{"compound": "(101) face of alpha-cristobalite SiO2 carrying 4.9 hydroxyls per square nanometre as single silanols", "system": "Cu atom (in CHCuO2; bonded to 2 O and C, and to 2 O of the surface) of the adsorbed product of the step O-Cu(hfac)* + HCOOH → O-Cu(O2CH)* + Hhfac (earlier: Cu(hfac)2 binds at O-H and loses hfac as Hhfac), at a coverage of 0.61/nm²", "method": "PBEsol ΔSCF on r2SCAN+rVV10 geometries", "remark": "its lab check passed, but had no case like this; its calibration, in a metal, may not carry over; the product may have lower forms; less sure, as electrons probably drifted into a level that the hole pulls down; about the mean of a spin-split line; less sure for a transition metal in a compound", "Cu 2p3/2 binding energy (referenced to the vacuum level of the adsorbate-free surface, calibrated to one measured line) [eV]": 939.76}
{"compound": "bare Cu(111)", "system": "surface Cu atom (bonded to 9 Cu, and to Cl and Mo of the adsorbate; 0.2 Å above the adsorbate-free surface's top heavy atom; one of 2 alike) beside the adsorbed product of the step MoCl4* → MoCl3* + Cl* (earlier: MoCl5 dissociates at its bond to Cl), coverage 1.14 per nm²", "method": "PBEsol ΔSCF on r2SCAN+rVV10 geometries", "remark": "its lab check passed, but had no case like this; the product may have lower forms", "BE(Cu 2p3/2) relative to the Fermi edge with single-line experimental calibration [eV]": 932.58, "XPS chemical shift of Cu 2p3/2 from the substrate component [eV]": -0.23}
{"compound": "clean Cu2O(111) slab", "system": "surface Cu atom (bonded to 2 O, and to Si of the adsorbate; 0.3 Å below the adsorbate-free surface's top heavy atom) beside reacted Si2H6 (split into SiH3 (on Cu and O) and SiH3 (on Cu)), at a coverage of 0.81/nm²", "method": "r2SCAN ΔSCF on r2SCAN+rVV10 geometries", "remark": "its lab check passed, but had no case like this; another termination may be more stable; the surface is metastable, as it has a lower form; includes a rearrangement of the slab; its calibration, in a metal, may not carry over; other products may be lower; less sure for a transition metal in a compound", "Cu 2p3/2 binding energy (referenced to the vacuum level of the adsorbate-free surface, calibrated to one measured line) [eV]": 937.76}